First-principles data

Q: What does r2SCAN+rVV10 give for a free-standing (100) slab of monoclinic (P21/c) ZrO2 with 6 cation layers (surface loading of 1 HCl for every 28 Å² of each face) (remark: not checked against measurements; sensitive to the arrangement of H; the k-mesh can miss a band edge)?
A: The mean ionization potential (IP) of the top and bottom surfaces is 8.30 eV, the electron affinity χ (two-surface average) is 4.44 eV and the theoretical Eg (counting any surface states) is 3.86 eV.

Task: estimate the r2SCAN+rVV10 result for a slab model of the orthorhombic Pca21 Hf0.5Zr0.5O2 (110) surface (free-standing, 8 cation layers) (spontaneous polarization along c, Hf/Zr/Hf/Zr plane sequence, top and bottom surfaces each with 2 H2O added per 37 Å²) (remark: the same calculation in HSE06 missed its lab check; sensitive to the arrangement of H; the k-mesh can miss a band edge).
Answer: ionization energy from the bulk VBM at the surface with the higher vacuum level 6.81 eV and ionisation potential from the bulk valence band maximum at the lower-vacuum-level face 6.69 eV

Q: What does r2SCAN+rVV10 give for a free-standing (112) film of 8 cation layers cut from tetragonal (P42/nmc) HfO2 (indexed on a 3.6 × 3.6 × 5.2 Å cell, with 3 HF taken up on each face per 36 Å² cell) (remark: not checked against measurements; it may have no barrier to the lower form; sensitive to the arrangement of H; only metastable; the k-mesh can miss a band edge)?
A: The mean ionization potential (IP) of the top and bottom surfaces is 7.80 eV, the electron affinity χ (two-surface average) is 2.59 eV and the theoretical Eg (counting any surface states) is 5.22 eV.